Computed values

DFT-PBEsol run on Sc2GaN3 (I4/mmm, No. 139), under 6 GPa finished: wavenumber of the lowest-lying optical phonon at the Brillouin zone centre (negative if imaginary) = 97.43 cm⁻¹
rVV10 run on Ga2AlB2N5 (Imm2, No. 44) finished: wavenumber of the lowest-lying optical phonon at the Brillouin zone centre (negative if imaginary) = 151.8 cm⁻¹
rVV10 run on KSnFI2 (P2_1/m, No. 11), biaxially strained by +3% in the (001) plane, cell otherwise fixed finished: wavenumber of the lowest-lying optical phonon at the Brillouin zone centre (negative if imaginary) = 26.96 cm⁻¹
DFT-PBEsol run on Ga2Al2N3As (P3m1), +3% biaxial strain in the (0001) plane, other dimensions held finished: wavenumber of the lowest-lying optical phonon at the Brillouin zone centre (negative if imaginary) = 61.80 cm⁻¹
DFT-PBEsol run on arsenopyrite-type IrN2, biaxially strained by +1.2% in the (010) plane finished: wavenumber of the lowest-lying optical phonon at the Brillouin zone centre (negative if imaginary) = 172.1 cm⁻¹
DFT-r2SCAN run on CMo2 (P-3m1, No. 164), biaxially strained by +1.5% in the (10-10) plane finished: wavenumber of the lowest-lying optical phonon at the Brillouin zone centre (negative if imaginary) = 177.9 cm⁻¹
DFT-PBEsol run on La6As2Se3S (C2, No. 5) finished: wavenumber of the lowest-lying optical phonon at the Brillouin zone centre (negative if imaginary) = 78.54 cm⁻¹
HISS run on Mg3HgS4 (Cmmm), +1.8% shear strain between [100] and [010] finished: wavenumber of the lowest-lying optical phonon at the Brillouin zone centre (negative if imaginary) = 61.42 cm⁻¹
DFT-r2SCAN run on Mg4AsPN6 (Cm, No. 8) finished: wavenumber of the lowest-lying optical phonon at the Brillouin zone centre (negative if imaginary) = 217.2 cm⁻¹, average electronic part of the relative permittivity = 4.178, static refractive index n(0) averaged over directions = 2.044
PBEsol+D3(BJ)-ATM run on ZnSnF6 (Fm-3m, No. 225) finished: wavenumber of the lowest-lying optical phonon at the Brillouin zone centre (negative if imaginary) = -64.32 cm⁻¹, average electronic part of the relative permittivity = 2.229, static refractive index n(0) averaged over directions = 1.493, optical anisotropy Δn (ne − no) = 0.000
DFT-HSE06 run on Na3InI2Cl4 (P-1, No. 2), biaxially strained by +1% in the (001) plane finished: wavenumber of the lowest-lying optical phonon at the Brillouin zone centre (negative if imaginary) = 16.65 cm⁻¹
r2SCAN+D3(BJ) run on LaHBrI (R3m), at 0.5 GPa finished: wavenumber of the lowest-lying optical phonon at the Brillouin zone centre (negative if imaginary) = 83.03 cm⁻¹
PET-MAD-S 1.6 (machine-learned potential) run on La3SbBiAs (C2/c, No. 15) finished: wavenumber of the lowest-lying optical phonon at the Brillouin zone centre (negative if imaginary) = 63.05 cm⁻¹
DFT-r2SCAN run on Tl2HSBr (P2_1/m, No. 11) finished: wavenumber of the lowest-lying optical phonon at the Brillouin zone centre (negative if imaginary) = 23.74 cm⁻¹, average electronic part of the relative permittivity = 5.633, static refractive index n(0) averaged over directions = 2.373
DFT-PBEsol run on La2Pt2O3N (Fmmm, No. 69) finished: wavenumber of the lowest-lying optical phonon at the Brillouin zone centre (negative if imaginary) = -430.9 cm⁻¹
DFT-r2SCAN run on Ca2Os2Ge2C (C2/m, No. 12) finished: wavenumber of the lowest-lying optical phonon at the Brillouin zone centre (negative if imaginary) = 105.0 cm⁻¹